Simulation summary

rSCAN predicts that hexagonal NiSb has an electronic DOS in a window of about ±0.2 eV centered on the Fermi energy of 0.448 states/eV per atom and an average Fermi velocity of 6.725 10⁵ m/s.

PBE predicts that tetragonal Fe<sub>2</sub>CoPd intermetallic (No. 123) (-4.5% biaxial strain in (001), no Poisson relaxation) has an electronic DOS in a window of about ±0.2 eV centered on the Fermi energy of 0.833 states/eV per atom, an average Fermi velocity of 3.174 10⁵ m/s, an electron spin polarization in an energy window around E<sub>F</sub> of -58.33 %, a largest on-site spin moment of 2.729 μ_B, an E<sub>strained</sub> − E<sub>unstrained</sub> of 68.30 meV per atom and a mean in-plane normal stress in the tension-positive convention of -20.66 GPa.

PBE predicts that CrB-type NiB has an electronic DOS in a window of about ±0.2 eV centered on the Fermi energy of 0.299 states/eV per atom, an average Fermi velocity of 4.555 10⁵ m/s, a direction-averaged Drude plasma frequency of 4.777 eV and a direction-averaged ρλ of 11.30 10⁻¹⁶ Ω m².

PBEsol gives δ2-MoN ((0001) in-plane biaxial strain of -1%) an electronic DOS in a window of about ±0.2 eV centered on the Fermi energy of 0.457 states/eV per atom, an average Fermi velocity of 7.121 10⁵ m/s, an E<sub>strained</sub> − E<sub>unstrained</sub> of 4.408 meV per atom and a mean in-plane normal stress in the tension-positive convention of -7.099 GPa.